Computed values

[LAK on r2SCAN geometries] amorphous ternary oxide containing gallium and zinc in a mole ratio of 1 to 1, O atom (bonded to 2 Ga and 1 Zn; 2.99 Å from the defect) at interstitial H (charge +1; as a hydroxyl; nearest metals Zn at 2.4 Å, Zn at 2.4 Å, Zn at 2.4 Å, Zn at 2.7 Å and Ga at 2.7 Å) (remark: such values missed their lab check; a learned potential made the glass): ¹⁷O quadrupole coupling C_Q (eQV_zz/h) = 3.07 MHz
[ωB97M-V/SMD//B3LYP-D4] aqueous oxidation of the Si-P bond of SiH2(OH)-PH2 (a cluster model of phosphorus-doped silicon) by ClO⁻, microsolvated by 3 additional H2O, c(etchant) = 1 mol/L, oxidation in multiple steps (remark: this method missed its lab check): Gibbs free energy of the reactant complex relative to the separated reactants at 25 °C = 15.8 kJ/mol, ΔG of TS1 for Si-O bond formation at 25 °C with respect to the separate reactants = 33.8 kJ/mol, free energy ΔG of the reaction intermediate referenced to infinitely separated reactants (adduct, 25 °C) = 23.8 kJ/mol, relative free energy of the second TS (reference: separated reactants), P–O bond forming as the Si–P and O–Cl bonds break, 25 °C = 47.9 kJ/mol, ΔG_PC relative to isolated reactants (T = 25 °C) = -377.8 kJ/mol